adsorbed SiH2Cl2 → adsorbed SiHCl2 + adsorbed H on Co/Si-terminated CoSi(100) bearing 3.2 Me-amd ligands per nm², 1.56 nm² cell, Me-amd: N,N'-dimethylacetamidinate / optB88-vdW//rev-vdW-DF2 (remark: the same calculation in rev-vdW-DF2 missed its lab check on clean surfaces' barriers; it may split as it lands; the layer has a lower arrangement that the search missed; only an estimate, as no saddle converged) / activation energy (Ea) relative to the adsorbed reactant state: 0.12 eV
pristine amorphous InGaZnO4, band of the antisymmetric Al-C stretch of CH3 bonded to Al (mixed with the skeletal bend at Al bonded to two C and two O; one mode per cell) at the reacting site before the step AlMe2* → AlMe* + Me* (earlier: AlMe3 monomer dissociates at its bond to Me), 1.2 nm² cell / PBEsol (remark: such values missed their lab check in r2SCAN+rVV10; one small patch, and a learned potential made the glass) / harmonic vibrational frequency: 653 cm-1